We ran PBEsol on the CoCuSn2(11-20) surface in P-6m2, No. 187 (6.0 Å thick film) and found that its D(E) averaged from about 0.2 eV below to about 0.2 eV above E_F is 0.823 states/eV per atom, its electron spin polarization in an energy window around E_F is -28.85 % and its maximum local spin moment is 0.848 Bohr magnetons.
We ran TM on the Mg5In(100) surface in Amm2, No. 38 (6.5 Å thick film) and found that its D(E) averaged from about 0.2 eV below to about 0.2 eV above E_F is 0.554 states/eV per atom.
We ran BEEF-vdW on the TiNb2Cu(110) surface in P4mm, No. 99 (4.6 Å thick film) and found that its D(E) averaged from about 0.2 eV below to about 0.2 eV above E_F is 1.098 states/eV per atom.
We ran r2SCAN+D3(BJ) on a two-dimensional crystal of HfZrS2Te2 in C2/m, No. 12 (1L) and found that its D(E) averaged from about 0.2 eV below to about 0.2 eV above E_F is 0.107 states/eV per atom.
We ran HSE06 on the Ir5CuAl4(110) surface in P4/mmm, No. 123 (8.4 Å thick film) and found that its D(E) averaged from about 0.2 eV below to about 0.2 eV above E_F is 0.393 states/eV per atom.
We ran HSE06 on the L21 ThAu2In(110) surface (10.0 Å thick film) (remark: doubtful) and found that its D(E) averaged from about 0.2 eV below to about 0.2 eV above E_F is 0.443 states/eV per atom.
When the TiCoAl(100) surface in Cmcm, No. 63 (7.7 Å thick film) is calculated with PBEsol, the D(E) averaged from about 0.2 eV below to about 0.2 eV above E_F is 0.619 states/eV per atom.
When MnB (manganese monoboride) in Cmcm, No. 63 is calculated with PBEsol, the D(E) averaged from about 0.2 eV below to about 0.2 eV above E_F is 0.622 states/eV per atom, the average Fermi velocity is 2.706 10⁵ m/s, the electron spin polarization in an energy window around E_F is 17.98 % and the maximum local spin moment is 1.661 Bohr magnetons.